First-principles data

Compound & Method & Remark & Result \\
\hline
CdTe with 10% ZnTe, doped with 10^18.9 cm⁻³ Li, grown at 1000 °C with anion share 1 and 10^0 bar of hydrogen, annealed at 600 °C & VASP (PBEsol with hybrid band edges) & - & log10 of the p-type carrier density in 1/cm³ 18.08; acceptor level E_A 0.0493 eV; log₁₀(solubility/cm⁻³) 21.39; μ − μ_sat -0.510 eV \\
BAs (dopant: Be, doping density: 10^19.15/cm³, growth: 900 °C at anion share 0.5) & HSE06 (33% exact exchange in cubic BN) defect energies in mass action & - & log10 of the p-type carrier density in 1/cm³ 19.15; μ − μ_sat 0.0594 eV \\
potassium-doped SnS containing 50 mol% SnSe, with a dopant concentration of 10^19.6 cm⁻³, grown at 625 °C and anion share 0.7 & VASP (PBEsol with hybrid band edges) & - & log10 of the p-type carrier density in 1/cm³ 19.63; log10 of the compensating charge concentration in cm⁻³ 15.89; log₁₀(solubility/cm⁻³) 20.09; μ − μ_sat -0.191 eV \\
Al-doped 4H-SiC (10^20.7 cm⁻³) grown at 2200 °C with an anion share of 1 & our DFT code (r2SCAN) & - & log10 of the p-type carrier density in 1/cm³ 20.70; acceptor level E_A 0.160 eV; μ − μ_sat 0.0489 eV \\
as-grown Ge:Ga (Ga concentration 10^19.25 cm⁻³, growth at 900 °C) & VASP (PBEsol) & - & log10 of the p-type carrier density in 1/cm³ 19.28; log₁₀(solubility/cm⁻³) 20.96; μ − μ_sat -0.987 eV \\
BP (dopant: Be, doping density: 10^19.05/cm³, growth: 1100 °C at anion share 0.2) & VASP (PBEsol) & - & log10 of the p-type carrier density in 1/cm³ 18.97; acceptor level E_A 0.0710 eV; log₁₀(solubility/cm⁻³) 19.73; μ − μ_sat -0.306 eV \\
SiGe:Ga (8% Ge, N_Ga = 10^20.11 cm⁻³, T_growth = 800 °C) & our DFT code (r2SCAN) & - & log10 of the p-type carrier density in 1/cm³ 20.11 \\
WSe2 (dopant: Nb, doping density: 10^17.6/cm³, growth: 650 °C at anion share 0.3) & VASP (PBEsol with hybrid band edges) & - & log10 of the p-type carrier density in 1/cm³ 17.12; μ − μ_sat -1.05 eV \\
CuInSe2 grown at 550 °C (anion share 1, Cu share 1) with Cd at a doping level of 10^18.6 cm⁻³ & VASP (PBEsol) & - & log10 of the p-type carrier density in 1/cm³ 20.83; log10 of the compensating charge concentration in cm⁻³ 19.38; μ − μ_sat -0.490 eV \\
GaAs, doped with 10^20.7 cm⁻³ Be, grown at 900 °C with anion share 0.5 and 10^−1 bar of hydrogen, annealed at 400 °C & VASP (PBEsol with hybrid band edges) & - & log10 of the p-type carrier density in 1/cm³ 20.21; log10 of the compensating charge concentration in cm⁻³ 20.08; μ − μ_sat 0.105 eV \\
CuAlO2–CuGaO2 alloy (50% CuGaO2) doped with Mg to 10^20.7 cm⁻³, grown at 700 °C, anion share 0.6, copper share 1 and a hydrogen partial pressure of 10^−2 bar, with a post-growth anneal at 600 °C & our DFT code (r2SCAN) & hydrogen from H2 or its compound with the anion, whichever gives it the lower chemical potential & log10 of the p-type carrier density in 1/cm³ 19.04; acceptor level E_A 0.497 eV \\
GaP–GaAs alloy (25% GaAs) doped with Be to 10^17.25 cm⁻³, grown at 600 °C, anion share 0.4 and a hydrogen partial pressure of 10^−1 bar, with a post-growth anneal at 475 °C & HSE (33% exact exchange) defect energies in mass action & - & log10 of the p-type carrier density in 1/cm³ 17.22; μ − μ_sat -0.420 eV \\